DFT results

We ran r2SCAN on a phosphorus dopant on a nitrogen site (P_N) in β-silicon nitride (P6_3/m, #176) (charge +2, on the N site with 3 Si at 1.73 Å, atom: Si with 3 N at 1.69 to 1.71 Å and 1 P at 2.19 Å, 2.2 Å from the defect) and found that its Bader charge of Si (ground state) is 2.98 e and its change in the Bader charge of Si (from the perfect crystal) is -0.10 e.
We ran r2SCAN on r2SCAN+rVV10 geometries on a surface Si atom (bonded to H and 2 Si, and to C of the adsorbate; 0.1 Å above the adsorbate-free surface's top heavy atom) beside reacted hexafluorobutadiene (split into C4F5 (on Si) and F (on Si)) on Si(100)-(2×1) with the dangling bond of every dimer atom saturated by one H (surface coverage 0.85 nm⁻²) (remark: other products may be lower) and found that its Bader charge of Si (ground state) is 1.21 e and its Bader charge of Si (with the core hole, counting its charge) is 0.12 e.
When a Si atom (in a molecule with no bond to the surface; bonded to 4 O) of intact adsorbed Si(OEt)4 on amorphous SiO2 surface at a coverage of 4.1 OH per nm² (surface coverage 0.69 nm⁻²) is calculated with r2SCAN on r2SCAN+rVV10 geometries (remark: one small patch, and a learned potential made the glass; the surface is metastable, as it has a lower form), the Bader charge of Si (ground state) is 3.19 e, the Bader charge of Si (with the core hole, counting its charge) is 3.41 e and the adsorbate's gain of Bader electrons with the core hole (which overstates the charge transfer) is 0.07.
We ran r2SCAN on r2SCAN+rVV10 geometries on a surface Si atom (bonded to 3 Co and 2 Si, and to Sn of the adsorbate; 0.1 Å below the adsorbate-free surface's top heavy atom) beside reacted Sn(NMe2)4 (split into C6H18N3Sn (on Co and Si) and C2H6N (on Si)) on clean CoSi2(111) surface with Si–Co–Si trilayer termination (surface coverage 0.91 nm⁻²) (remark: other products may be lower) and found that its Bader charge of Si (ground state) is 0.34 e and its Bader charge of Si (with the core hole, counting its charge) is -0.57 e.